DFT results

Compound	Symmetry	Case	Functional	Result
tetragonal V2NbGe2 (vanadium niobium germanide)	P4/mbm	-	MACE-MPA-0 (machine-learned potential)	modulus of rigidity (Hill average) 98.08 GPa; isotropic Young's modulus in the Voigt–Reuss–Hill (VRH) scheme 250.0 GPa; C11 321.4 GPa; C12 113.2 GPa; C13 130.2 GPa; C33 273.6 GPa
tetragonal Ti2GeSiO8	I-4	-	SevenNet-0 (machine-learned potential)	modulus of rigidity (Hill average) 48.76 GPa; isotropic Young's modulus in the Voigt–Reuss–Hill (VRH) scheme 135.2 GPa; C11 398.2 GPa; C12 212.6 GPa; C13 132.0 GPa; C33 199.3 GPa
WNb3C2N2	P3m1	-	SevenNet-l3i5 (machine-learned potential)	modulus of rigidity (Hill average) 144.0 GPa; isotropic Young's modulus in the Voigt–Reuss–Hill (VRH) scheme 370.3 GPa; C11 452.6 GPa; C12 192.4 GPa; C13 164.4 GPa; C33 668.5 GPa
RuZn4Cd2	I4/mmm	-	MACE-MPA-0 (machine-learned potential)	modulus of rigidity (Hill average) 45.64 GPa; isotropic Young's modulus in the Voigt–Reuss–Hill (VRH) scheme 117.4 GPa; C11 171.1 GPa; C12 35.83 GPa; C13 69.78 GPa; C33 130.7 GPa
monoclinic Hf2WCo3AlGe2	Pm	-	PET-OMat-S (machine-learned potential)	modulus of rigidity (Hill average) 76.97 GPa; isotropic Young's modulus in the Voigt–Reuss–Hill (VRH) scheme 201.3 GPa; polycrystalline Poisson's ratio ν (Hill average) 0.308; polycrystalline longitudinal sound velocity 4.976 km s⁻¹; transverse acoustic velocity vT in polycrystalline form 2.623 km s⁻¹; Debye temperature from elastic constants 356.6 K
ZrP2O6Cl2	P-3m1	-	r2SCAN+D3(BJ)	modulus of rigidity (Hill average) 36.53 GPa; isotropic Young's modulus in the Voigt–Reuss–Hill (VRH) scheme 88.11 GPa; C11 158.9 GPa; C12 56.19 GPa; C13 23.43 GPa
rhombohedral Ti2V2C3 (titanium vanadium carbide)	R3m	-	PET-OMAD-S (machine-learned potential)	modulus of rigidity (Hill average) 77.31 GPa; isotropic Young's modulus in the Voigt–Reuss–Hill (VRH) scheme 205.3 GPa; C11 407.9 GPa; C12 120.3 GPa; C13 88.52 GPa; C33 384.2 GPa
trigonal SrAl2SnO6 (strontium aluminum tin oxide)	P-3m1	-	r2SCAN+D3(BJ)	modulus of rigidity (Hill average) 58.52 GPa; isotropic Young's modulus in the Voigt–Reuss–Hill (VRH) scheme 156.5 GPa; C11 189.6 GPa; C12 110.8 GPa; C13 155.4 GPa
tetragonal LaCoPtSi2 (lanthanum cobalt platinum silicide)	P4/nmm	on the lattice of LaIrPtSi2	SevenNet-l3i5 (machine-learned potential)	modulus of rigidity (Hill average) 30.49 GPa; isotropic Young's modulus in the Voigt–Reuss–Hill (VRH) scheme 82.92 GPa; C11 142.2 GPa; C12 61.00 GPa; C13 87.21 GPa; C33 134.2 GPa
triclinic In4Ta2O11 (indium tantalum oxide)	P-1	-	SevenNet-0 (machine-learned potential)	modulus of rigidity (Hill average) 46.63 GPa; isotropic Young's modulus in the Voigt–Reuss–Hill (VRH) scheme 120.8 GPa; polycrystalline Poisson's ratio ν (Hill average) 0.295; polycrystalline longitudinal sound velocity 4.655 km s⁻¹; transverse acoustic velocity vT in polycrystalline form 2.508 km s⁻¹; Debye temperature from elastic constants 353.2 K
MgPbHg2Te4	I-42m	-	PET-MAD-S 1.6+D3(BJ) (machine-learned potential)	modulus of rigidity (Hill average) 3.83 GPa; isotropic Young's modulus in the Voigt–Reuss–Hill (VRH) scheme 11.09 GPa; C11 44.34 GPa; C12 33.69 GPa; C13 33.51 GPa; C33 36.66 GPa
tetragonal CuInBr4 (copper indium bromide)	I-4	-	GGA-PBEsol	modulus of rigidity (Hill average) 5.45 GPa; isotropic Young's modulus in the Voigt–Reuss–Hill (VRH) scheme 13.25 GPa; C11 10.94 GPa; C12 3.07 GPa; C13 7.74 GPa
triclinic BiSb3P4Te4	P1	-	MACE-MPA-0+D3(BJ) (machine-learned potential)	modulus of rigidity (Hill average) 9.49 GPa; isotropic Young's modulus in the Voigt–Reuss–Hill (VRH) scheme 24.88 GPa; polycrystalline Poisson's ratio ν (Hill average) 0.311
tetragonal RbAgHgSe2 (rubidium silver mercury selenide)	I-4m2	-	GGA-PBEsol	modulus of rigidity (Hill average) 10.12 GPa; isotropic Young's modulus in the Voigt–Reuss–Hill (VRH) scheme 27.13 GPa; C11 61.23 GPa; C12 14.01 GPa; C13 17.99 GPa; C33 37.13 GPa
C2H9N4O4Sb	Cc	-	SevenNet-0+D3(BJ) (machine-learned potential)	modulus of rigidity (Hill average) 7.55 GPa; isotropic Young's modulus in the Voigt–Reuss–Hill (VRH) scheme 19.90 GPa; polycrystalline Poisson's ratio ν (Hill average) 0.317
monoclinic Zn4S2SeTe	Pm	-	PET-OMAD-S (machine-learned potential)	modulus of rigidity (Hill average) 29.02 GPa; isotropic Young's modulus in the Voigt–Reuss–Hill (VRH) scheme 75.51 GPa; polycrystalline Poisson's ratio ν (Hill average) 0.301; polycrystalline longitudinal sound velocity 4.514 km s⁻¹; transverse acoustic velocity vT in polycrystalline form 2.409 km s⁻¹; Debye temperature from elastic constants 285.6 K
ZnHg4S2Se3	Imm2	-	PET-MAD-S 1.6 (machine-learned potential)	modulus of rigidity (Hill average) 15.47 GPa; isotropic Young's modulus in the Voigt–Reuss–Hill (VRH) scheme 42.23 GPa; polycrystalline Poisson's ratio ν (Hill average) 0.365; polycrystalline longitudinal sound velocity 3.168 km s⁻¹; transverse acoustic velocity vT in polycrystalline form 1.462 km s⁻¹; Debye temperature from elastic constants 163.8 K
orthorhombic intermetallic YLuCu2In4	Amm2	-	MACE-MPA-0 (machine-learned potential)	modulus of rigidity (Hill average) 29.99 GPa; isotropic Young's modulus in the Voigt–Reuss–Hill (VRH) scheme 79.02 GPa; polycrystalline Poisson's ratio ν (Hill average) 0.318; polycrystalline longitudinal sound velocity 3.686 km s⁻¹; transverse acoustic velocity vT in polycrystalline form 1.906 km s⁻¹; Debye temperature from elastic constants 228.9 K
Ru3Co5	Cmmm	-	PET-OMat-S (machine-learned potential)	modulus of rigidity (Hill average) 124.2 GPa; isotropic Young's modulus in the Voigt–Reuss–Hill (VRH) scheme 299.2 GPa; polycrystalline Poisson's ratio ν (Hill average) 0.204; polycrystalline longitudinal sound velocity 5.636 km s⁻¹; transverse acoustic velocity vT in polycrystalline form 3.437 km s⁻¹; Debye temperature from elastic constants 496.4 K
CuAu2Sn4	C2/m	-	MACE-MPA-0 (machine-learned potential)	modulus of rigidity (Hill average) 13.28 GPa; isotropic Young's modulus in the Voigt–Reuss–Hill (VRH) scheme 37.03 GPa; polycrystalline Poisson's ratio ν (Hill average) 0.394; polycrystalline longitudinal sound velocity 2.832 km s⁻¹; transverse acoustic velocity vT in polycrystalline form 1.185 km s⁻¹; Debye temperature from elastic constants 139.6 K
monoclinic intermetallic Fe2CoNi8	C2/m	-	SevenNet-l3i5 (machine-learned potential)	modulus of rigidity (Hill average) 77.29 GPa; isotropic Young's modulus in the Voigt–Reuss–Hill (VRH) scheme 201.2 GPa; polycrystalline Poisson's ratio ν (Hill average) 0.301; polycrystalline longitudinal sound velocity 5.533 km s⁻¹; transverse acoustic velocity vT in polycrystalline form 2.950 km s⁻¹; Debye temperature from elastic constants 442.8 K
orthorhombic LuGaO3 (lutetium gallium oxide)	Imma	-	r²SCAN	modulus of rigidity (Hill average) 56.05 GPa; isotropic Young's modulus in the Voigt–Reuss–Hill (VRH) scheme 151.7 GPa; polycrystalline Poisson's ratio ν (Hill average) 0.353; polycrystalline longitudinal sound velocity 5.259 km s⁻¹; transverse acoustic velocity vT in polycrystalline form 2.507 km s⁻¹
orthorhombic PtCo3B2 (platinum cobalt boride)	Fmm2	-	PET-OMat-S (machine-learned potential)	modulus of rigidity (Hill average) 68.94 GPa; isotropic Young's modulus in the Voigt–Reuss–Hill (VRH) scheme 189.5 GPa; polycrystalline Poisson's ratio ν (Hill average) 0.374; polycrystalline longitudinal sound velocity 5.518 km s⁻¹; transverse acoustic velocity vT in polycrystalline form 2.474 km s⁻¹; Debye temperature from elastic constants 390.0 K
CsH3Zn2S2O10	C2/m	-	SevenNet-0 (machine-learned potential)	modulus of rigidity (Hill average) 15.13 GPa; isotropic Young's modulus in the Voigt–Reuss–Hill (VRH) scheme 37.89 GPa; polycrystalline Poisson's ratio ν (Hill average) 0.252; polycrystalline longitudinal sound velocity 3.708 km s⁻¹; transverse acoustic velocity vT in polycrystalline form 2.134 km s⁻¹; Debye temperature from elastic constants 295.4 K
rhombohedral intermetallic Sc4IrCoNi2	R-3m	-	MACE-MPA-0 (machine-learned potential)	modulus of rigidity (Hill average) 51.13 GPa; isotropic Young's modulus in the Voigt–Reuss–Hill (VRH) scheme 135.2 GPa; C11 193.3 GPa; C12 93.74 GPa; C13 94.06 GPa; C33 191.5 GPa
triclinic C4H8N10S8	P-1	-	rVV10	modulus of rigidity (Hill average) 8.29 GPa; isotropic Young's modulus in the Voigt–Reuss–Hill (VRH) scheme 22.00 GPa; polycrystalline Poisson's ratio ν (Hill average) 0.327
cubic Lu6In2N (lutetium indium nitride)	Fm-3m	on the lattice of Sc6In2N	PET-OMat-S (machine-learned potential)	modulus of rigidity (Hill average) 61.97 GPa; isotropic Young's modulus in the Voigt–Reuss–Hill (VRH) scheme 158.2 GPa; C11 182.2 GPa; C12 85.72 GPa; C44 73.28 GPa; polycrystalline Poisson's ratio ν (Hill average) 0.276
cubic Co3Ge (cobalt germanide)	Pm-3m	-	PET-OMat-S (machine-learned potential)	modulus of rigidity (Hill average) 51.98 GPa; isotropic Young's modulus in the Voigt–Reuss–Hill (VRH) scheme 141.4 GPa; C11 197.3 GPa; C12 154.3 GPa; C44 92.46 GPa; polycrystalline Poisson's ratio ν (Hill average) 0.360
IrAg2CuAl4	P3m1	-	PET-OMat-S (machine-learned potential)	modulus of rigidity (Hill average) 29.31 GPa; isotropic Young's modulus in the Voigt–Reuss–Hill (VRH) scheme 81.04 GPa; C11 173.1 GPa; C12 113.3 GPa; C13 71.00 GPa; C33 181.8 GPa
monoclinic Y2Zr2Se3S3	Pm	-	MACE-MPA-0 (machine-learned potential)	modulus of rigidity (Hill average) 25.90 GPa; isotropic Young's modulus in the Voigt–Reuss–Hill (VRH) scheme 58.68 GPa; polycrystalline Poisson's ratio ν (Hill average) 0.133; polycrystalline longitudinal sound velocity 3.705 km s⁻¹; transverse acoustic velocity vT in polycrystalline form 2.410 km s⁻¹; Debye temperature from elastic constants 266.2 K
tetragonal AgCu5P (silver copper phosphide)	P4/mmm	-	MACE-MPA-0 (machine-learned potential)	modulus of rigidity (Hill average) 33.15 GPa; isotropic Young's modulus in the Voigt–Reuss–Hill (VRH) scheme 90.43 GPa; C11 146.9 GPa; C12 88.54 GPa; C13 97.35 GPa; C33 137.4 GPa
rhombohedral VCoSi (vanadium cobalt silicide)	R-3m	-	r²SCAN	modulus of rigidity (Hill average) 93.53 GPa; isotropic Young's modulus in the Voigt–Reuss–Hill (VRH) scheme 241.7 GPa; C11 304.3 GPa; C12 142.3 GPa; C13 134.9 GPa